First-principles data

Crystal  Space group  Method  Remark  Energy of mixing ΔE_mix (reference states: SnGeO₄ and SnSiO₄, both in space group Cmmm) [meV per atom]
Sn2SiGeO8  Cmmm  RPBE  doubtful: it includes the strain energy of another functional's geometry  0.529